DFT results

At the r2SCAN+rVV10 shifted to the HSE06 gap level, Pb₂BaS₃ (Immm, no. 71) shows a calculated absorption threshold measured from the band-gap energy of 0.11 eV, a direct optical absorption onset E_onset at 10 μm⁻¹ of 2.40 eV, an α_dir(589 nm) of 0.00 per μm and an ideal solar cell efficiency η (thickness L = 0.5 μm, direct absorption) of 16.2 %.